compound & system & method & remark & ⁶⁹Ga isotropic hyperfine coupling constant [MHz] & gallium-69 principal hyperfine value of least magnitude [MHz] & ⁶⁹Ga HFC tensor principal value of intermediate magnitude [MHz] & largest-magnitude principal value of the ⁶⁹Ga hyperfine tensor [MHz] \\
\hline
a-Ga-Zn-O (cation ratio Ga:Zn = 5:1) & Ga atom (neighbours O at 1.81, 1.82, 1.82 and 1.93 Å; nearest metal Ga at 2.87 Å; 3.09 Å from the defect) at an O vacancy holding one H (charge 0; as H on metal; the missing O was bonded to 2 Ga and 1 Zn; nearest metals Ga at 1.8 Å, Ga at 2.0 Å, Zn at 2.4 Å, Ga at 3.1 Å and Ga at 3.1 Å) & r2SCAN meta-GGA & not checked against measurements; a learned potential made the glass; this method's Ga and In couplings were 30 to 70% too small in two measured radicals; the isotropic part lacks core polarization; this form is never the stable one in HSE06 & -33.8 & -33.0 & -33.6 & -35.0 \\
a-In-Ga-O (cation ratio In:Ga = 1:5) & Ga atom (neighbours O at 1.88, 1.88, 1.96 and 2.00 Å; nearest metal In at 3.00 Å; 2.04 Å from the defect) at an O vacancy (charge +1; the missing O was bonded to 1 In and 2 Ga; nearest metals In at 2.0 Å, Ga at 2.0 Å, Ga at 3.1 Å, Ga at 3.1 Å and Ga at 3.5 Å) & r2SCAN meta-GGA & not checked against measurements; a learned potential made the glass; this method's Ga and In couplings were 30 to 70% too small in two measured radicals; the isotropic part lacks core polarization; this form is never the stable one in HSE06 & 1022 & 983 & 984 & 1100 \\
amorphous Ga2O3 & Ga atom (neighbours O at 1.82, 1.82, 1.89 and 1.92 Å; nearest metal Ga at 2.87 Å; 3.89 Å from the defect) at an O vacancy (charge +1; the missing O was bonded to 3 Ga; nearest metals Ga at 1.9 Å, Ga at 2.0 Å, Ga at 2.2 Å, Ga at 3.1 Å and Ga at 3.3 Å) & r2SCAN meta-GGA & not checked against measurements; a learned potential made the glass; this method's Ga and In couplings were 30 to 70% too small in two measured radicals; the isotropic part lacks core polarization; this form is never the stable one in HSE06 & 77.5 & 75.0 & 75.5 & 81.9 \\
a-In–Ga–Zn–O with cation ratio In:Ga:Zn = 1:2:1 & Ga atom (neighbours O at 1.88, 1.92, 1.96, 1.97 and 1.98 Å; nearest metal Ga at 2.87 Å; 4.31 Å from the defect) at an O vacancy (charge +1; the missing O was bonded to 3 In; nearest metals In at 2.0 Å, In at 2.2 Å, In at 2.8 Å, Ga at 3.3 Å and Ga at 3.9 Å) & LAK on r2SCAN geometries & not checked against measurements; a learned potential made the glass; the isotropic part lacks core polarization; this form is never the stable one in HSE06 & 73.7 & 72.2 & 73.2 & 75.9 \\
amorphous InGaZnO4 of low density (5.53 g/cm³) & Ga atom (neighbours O at 1.80, 1.81 and 1.91 Å; nearest metal Zn at 2.76 Å; 1.65 Å from the defect) with the most spin in its sphere at an O vacancy (charge +1; the missing O was bonded to 1 Ga and 2 Zn; nearest metals Ga at 1.6 Å, Zn at 1.9 Å, Ga at 3.0 Å, Zn at 3.2 Å and Ga at 3.7 Å) & HSE06 on r2SCAN geometries & not checked against measurements; a learned potential made the glass; this method's Ga and In couplings were 30 to 70% too small in two measured radicals; the isotropic part lacks core polarization; this form is never the stable one in HSE06 & 1354 & 1287 & 1289 & 1487 \\
amorphous In-Ga-Zn oxide (In:Ga:Zn = 1:3:2) & Ga atom (neighbours O at 1.83, 1.84, 1.85 and 1.89 Å; nearest metal Ga at 3.12 Å; 6.7 Å from the defect) at an O vacancy holding one H (charge 0; as H on metal; the missing O was bonded to 1 In, 1 Ga and 2 Zn; nearest metals Ga at 1.6 Å, Zn at 1.9 Å, In at 2.6 Å, Zn at 2.6 Å and Zn at 3.6 Å) & LAK on r2SCAN geometries & not checked against measurements; a learned potential made the glass; it may ionize in a larger cell; the isotropic part lacks core polarization; this form is never the stable one in HSE06 & 51.7 & 50.2 & 50.4 & 54.4 \\
a-Ga-Zn-O (cation ratio Ga:Zn = 2:1) & Ga atom (neighbours O at 1.82, 1.83 and 1.87 Å; H at 1.71 Å; nearest metal Ga at 2.82 Å; 1.68 Å from the defect) at an O vacancy holding one H (charge 0; as H on metal; the missing O was bonded to 3 Ga; nearest metals Ga at 1.7 Å, Ga at 1.9 Å, Ga at 2.2 Å, Zn at 3.1 Å and Ga at 3.1 Å) & HSE06 on r2SCAN geometries & not checked against measurements; a learned potential made the glass; this method's Ga and In couplings were 30 to 70% too small in two measured radicals; the isotropic part lacks core polarization; this form is never the stable one in HSE06 & 78.0 & 59.0 & 63.0 & 114 \\